With rVV10, we obtain for intermetallic YScAgCu (space group P4mm) an electronic DOS in a window of about ±0.4 eV centered on the Fermi energy of 0.901 states/eV per atom.

Calculations on a neutral Nb-site vacancy (site 1 of 2) in intermetallic TiNb2WAl12 (space group Cmm2) (48-atom cell) with r2SCAN+rVV10 yield an electronic DOS in a window of about ±0.4 eV centered on the Fermi energy of 0.239 states/eV per atom.

Calculations on PtNi2B (space group Cmcm) with r²SCAN yield an electronic DOS in a window of about ±0.4 eV centered on the Fermi energy of 0.658 states/eV per atom, a shear modulus (VRH average) of 66.49 GPa, an aggregate Young's modulus Y (VRH) of 182.9 GPa, a Poisson's ratio (Voigt–Reuss–Hill average) of 0.375, an aggregate compressional wave velocity VP of 5.090 km s⁻¹ and a S-wave velocity of the polycrystalline material of 2.274 km s⁻¹.

With HSE06, we obtain for a neutral Cu-site vacancy (next to 2 Al and 10 Cu) in intermetallic Cu7Al (space group Fm-3m) (32-atom cell) an electronic DOS in a window of about ±0.4 eV centered on the Fermi energy of 0.230 states/eV per atom.

Calculations on a neutral C-site vacancy in Si5C (space group P-3m1) (36-atom cell) with GFN1-xTB (tight binding) yield an electronic DOS in a window of about ±0.4 eV centered on the Fermi energy of 0.207 states/eV per atom.

With PBEsol, we obtain for a neutral N-site vacancy in Ti6N (titanium nitride) (space group P-31m) (28-atom cell) an electronic DOS in a window of about ±0.4 eV centered on the Fermi energy of 1.017 states/eV per atom.

With OFR2, we obtain for substitutional Br on the As site (6-fold site) in WAs2 (tungsten diarsenide) (space group C2/m) (8.33% Br) an electronic DOS in a window of about ±0.4 eV centered on the Fermi energy of 0.480 states/eV per atom.

Calculations on substitutional Hg on the In site in intermetallic LaZnIn (space group P63mc) (1 in 8) with LDA yield an electronic DOS in a window of about ±0.4 eV centered on the Fermi energy of 0.587 states/eV per atom.

Calculations on Si7C5Ge2 (space group Imm2) with PBEsol yield an electronic DOS in a window of about ±0.4 eV centered on the Fermi energy of 0.114 states/eV per atom.

Calculations on a neutral La interstitial in BaLaBi (space group I4/mmm) (30-atom cell) with r²SCAN yield an electronic DOS in a window of about ±0.4 eV centered on the Fermi energy of 1.004 states/eV per atom.

With BEEF-vdW, we obtain for substitutional Sn on the In site in Yb3InC (ytterbium indium carbide) (space group Pm-3m) (1 in 8) an electronic DOS in a window of about ±0.4 eV centered on the Fermi energy of 1.279 states/eV per atom.

Calculations on substitutional N on the O site in Sc2Ti2Sn2O (scandium titanium tin oxide) (space group I4/mmm) (1 in 5) with HSE06 (remark: doubtful: the cell isn't fully relaxed) yield an electronic DOS in a window of about ±0.4 eV centered on the Fermi energy of 0.600 states/eV per atom.

With PBEsol, we obtain for a neutral C interstitial in Pd3NiSb8 (palladium nickel antimonide) (space group R-3) (24-atom cell) an electronic DOS in a window of about ±0.4 eV centered on the Fermi energy of 0.382 states/eV per atom.

With r²SCAN, we obtain for a neutral O-site vacancy (next to 1 Ti) in K2TiFeO6 (potassium titanium iron oxide) (space group P4mm) (40-atom cell) (remark: doubtful) an electronic DOS in a window of about ±0.4 eV centered on the Fermi energy of 0.153 states/eV per atom, a spin polarization near the Fermi level of 34.78 % and a total spin magnetic moment of the cell of 11.01 Bohr magnetons.

Calculations on substitutional Cd on the Cu site (site 1 of 2) in NiCu3O6 (nickel copper oxide) (space group Cmmm) (1 in 9) with HSE06 yield an electronic DOS in a window of about ±0.4 eV centered on the Fermi energy of 0.019 states/eV per atom, a total spin magnetic moment of the cell of 10 Bohr magnetons and a largest atomic spin magnetic moment of 1.046 Bohr magnetons.

With PBEsol, we obtain for intermetallic Co5Pt6Cu (space group Cmmm) an electronic DOS in a window of about ±0.4 eV centered on the Fermi energy of 1.088 states/eV per atom, a spin polarization near the Fermi level of -49.48 %, a shear modulus (VRH average) of 112.8 GPa, an aggregate Young's modulus Y (VRH) of 293.0 GPa, a largest atomic spin magnetic moment of 1.918 Bohr magnetons and a Poisson's ratio (Voigt–Reuss–Hill average) of 0.299.

Calculations on Sn4GeSi7 (space group P1) with LDA yield an electronic DOS in a window of about ±0.4 eV centered on the Fermi energy of 0.087 states/eV per atom.

With r²SCAN, we obtain for In substituting for Ga in SrCaPdGa (space group C2) (1 in 7) an electronic DOS in a window of about ±0.4 eV centered on the Fermi energy of 0.589 states/eV per atom.

Calculations on a Ge substitutional (site 1 of 2) in Al (aluminum) (space group P4132) (1 in 40) with LDA (remark: doubtful) yield an electronic DOS in a window of about ±0.4 eV centered on the Fermi energy of 0.388 states/eV per atom.

Calculations on LaPdGe2 (lanthanum palladium germanide) (space group Cmcm) with HSE06 yield an electronic DOS in a window of about ±0.4 eV centered on the Fermi energy of 0.328 states/eV per atom.

With optB86b-vdW, we obtain for a neutral Ir-site vacancy in MgIr2O6 (magnesium iridium oxide) (space group P42/mnm) (36-atom cell) an electronic DOS in a window of about ±0.4 eV centered on the Fermi energy of 0.510 states/eV per atom.

With r²SCAN, we obtain for a neutral Mo-site vacancy in intermetallic Mo2CoNi (space group I4/mmm) (32-atom cell) an electronic DOS in a window of about ±0.4 eV centered on the Fermi energy of 0.747 states/eV per atom, a spin polarization near the Fermi level of 14.48 %, a total spin magnetic moment of the cell of 8.356 Bohr magnetons and a largest atomic spin magnetic moment of 1.391 Bohr magnetons.

With PBEsol, we obtain for a neutral Si-site vacancy in YOs2Si2 (yttrium osmium silicide) (space group I4/mmm) (25-atom cell) an electronic DOS in a window of about ±0.4 eV centered on the Fermi energy of 0.621 states/eV per atom.

With r²SCAN, we obtain for a neutral Cu-site vacancy in LiCu3MnSe4 (lithium copper manganese selenide) (space group P-43m) (36-atom cell) an electronic DOS in a window of about ±0.4 eV centered on the Fermi energy of 0.541 states/eV per atom, a spin polarization near the Fermi level of 55.48 %, a total spin magnetic moment of the cell of 11.02 Bohr magnetons and a largest atomic spin magnetic moment of 3.755 Bohr magnetons.

With r2SCAN-L, we obtain for a neutral Ti-on-Nb antisite defect in intermetallic Ti2NbAl3 (space group Cmmm) (36-atom cell) an electronic DOS in a window of about ±0.4 eV centered on the Fermi energy of 0.708 states/eV per atom.

Calculations on a neutral S-site vacancy (site 4 of 4) in ordered SnSSe0.75Te0.25 (space group Pm) (24-atom cell) with HSEsol yield an electronic DOS in a window of about ±0.4 eV centered on the Fermi energy of 0.044 states/eV per atom.

Calculations on Cu substituting for Rh (9-fold site) in YRh4Ga6 (space group P-6m2) (1 in 12) with r²SCAN yield an electronic DOS in a window of about ±0.4 eV centered on the Fermi energy of 0.374 states/eV per atom.

With WC, we obtain for substitutional Pb on the S site (site 1 of 3) in Cu2C3S3 (space group P-1) (1 in 12) an electronic DOS in a window of about ±0.4 eV centered on the Fermi energy of 0.186 states/eV per atom.

With r²SCAN, we obtain for substitutional Pt on the Ag site in Y2RuAgC (yttrium ruthenium silver carbide) (space group P4/mmm) (1 in 6) an electronic DOS in a window of about ±0.4 eV centered on the Fermi energy of 0.460 states/eV per atom.

With r²SCAN, we obtain for substitutional Fe on the Ni site (9-fold site) in intermetallic Mg3TiNi4 (space group P4/mmm) (1 in 16) an electronic DOS in a window of about ±0.4 eV centered on the Fermi energy of 0.561 states/eV per atom.

Calculations on a neutral Mo-on-vanadium antisite defect in intermetallic VMo2 (space group Cmcm) (36-atom cell) with r²SCAN yield an electronic DOS in a window of about ±0.4 eV centered on the Fermi energy of 0.552 states/eV per atom.

Calculations on a neutral Ti vacancy in MgTiPt6 (space group P4/mmm) (32-atom cell) with r2SCAN+SOC yield an electronic DOS in a window of about ±0.4 eV centered on the Fermi energy of 0.706 states/eV per atom.